Crystal; System; Functional; Remark; Result
β-Si₃N₄(0001) with mixed OH/NH termination (6.0 and 6.0 groups per nm², respectively); pyridine adsorbed, 1.50 nm² cell; transition-state theory on rev-vdW-DF2//r2SCAN+rVV10; "not checked against measurements; the slab has a lower form"; "Arrhenius activation energy of molecular desorption (250 °C) 0.68 eV; log10 of the rate constant of molecular desorption in s⁻¹ (150 °C) 8.3; log10 of the rate constant of molecular desorption in s⁻¹ (250 °C) 9.9; log10 of the rate constant of molecular desorption in s⁻¹ (350 °C) 10.9; log10 of the rate constant of molecular desorption in s⁻¹ (450 °C) 11.6"
amorphous SiO2 with 4.1 OH per nm²; "MoO2Cl2 adsorbed on a full inhibitor layer of bis(dimethylamino)dimethylsilane (bound by SiMe2(NMe2)2 + H* → SiC4H12N* + C2H7N; 2.1 per nm²), 1.45 nm² cell"; transition-state theory on rev-vdW-DF2//r2SCAN+rVV10; "not checked against measurements; one patch of a glass that a learned potential made; the slab has a lower form; with estimated vibrations"; "Arrhenius activation energy of molecular desorption (400 °C) 0.70 eV; log10 of the rate constant of molecular desorption in s⁻¹ (250 °C) 10.8; log10 of the rate constant of molecular desorption in s⁻¹ (400 °C) 12.3"
bare W(110); "HfCl4 adsorbed on a full inhibitor layer of methanesulfonic acid (bound by MeSO3H → CH3SO3* + ½ H2; 6.1 per nm²), 1.48 nm² cell"; transition-state theory on rev-vdW-DF2//r2SCAN+rVV10; "not checked against measurements; with estimated vibrations"; "Arrhenius activation energy of molecular desorption (250 °C) 0.86 eV; log10 of the rate constant of molecular desorption in s⁻¹ (150 °C) 8.0; log10 of the rate constant of molecular desorption in s⁻¹ (250 °C) 10.0; log10 of the rate constant of molecular desorption in s⁻¹ (350 °C) 11.3"
bare (0001) face of ruthenium; "dicarbonyl(cyclopentadienyl)cobalt adsorbed on a full inhibitor layer of aniline (bound by aniline → C6H6N* + ½ H2; 1.9 per nm²), 1.57 nm² cell"; transition-state theory on r2SCAN+rVV10; "not checked against measurements; with estimated vibrations"; "Arrhenius activation energy of molecular desorption (250 °C) 3.30 eV; log10 of the prefactor of molecular desorption in s⁻¹ (250 °C) 18.6; log10 of the rate constant of molecular desorption in s⁻¹ (150 °C) -20.7; log10 of the rate constant of molecular desorption in s⁻¹ (250 °C) -13.2; log10 of the rate constant of molecular desorption in s⁻¹ (350 °C) -8.1"
bare (111) face of copper; MoO2Br2 adsorbed, 0.88 nm² cell; transition-state theory on optB88-vdW//r2SCAN+rVV10; not checked against measurements; "Arrhenius activation energy of molecular desorption (250 °C) 1.05 eV; log10 of the rate constant of molecular desorption in s⁻¹ (150 °C) 4.7; log10 of the rate constant of molecular desorption in s⁻¹ (250 °C) 7.1; log10 of the rate constant of molecular desorption in s⁻¹ (350 °C) 8.7; log10 of the rate constant of molecular desorption in s⁻¹ (450 °C) 9.8"
a-HfO₂ (6.7 OH/nm²); "(cyclopentadienyl)tris(dimethylamido)hafnium adsorbed on a full inhibitor layer of 3-hexyne (bound by hexyne + H* → C6H11*; 2.5 per nm²), less one molecule per cell,, 1.19 nm² cell"; transition-state theory on ωB97M-V//r2SCAN+rVV10; "not checked against measurements; one patch of a glass that a learned potential made; with estimated vibrations"; "Arrhenius activation energy of molecular desorption (250 °C) 1.12 eV; log10 of the rate constant of molecular desorption in s⁻¹ (150 °C) 5.8; log10 of the rate constant of molecular desorption in s⁻¹ (250 °C) 8.3; log10 of the rate constant of molecular desorption in s⁻¹ (350 °C) 10.1"
a-Al₂O₃ (7.2 OH/nm²); W(CO)6 adsorbed, 1.11 nm² cell; transition-state theory on HSE06-D3(BJ)//r2SCAN+rVV10; "not checked against measurements; includes a surface proton's move; one patch of a glass that a learned potential made; the slab has a lower form"; "Arrhenius activation energy of molecular desorption (250 °C) 0.79 eV; log10 of the rate constant of molecular desorption in s⁻¹ (150 °C) 7.8; log10 of the rate constant of molecular desorption in s⁻¹ (250 °C) 9.7; log10 of the rate constant of molecular desorption in s⁻¹ (350 °C) 10.9; log10 of the rate constant of molecular desorption in s⁻¹ (450 °C) 11.7"